Simulation summary

fcc Cu Σ17(410)[001] STGB with a solute Si atom, one solute per 0.79 nm² of boundary area | PBEsol (remark: the same calculation in r2SCAN missed its lab check) | segregation energy from a substitutional site in bulk Cu (negative if bound) (most stable site): -0.33 eV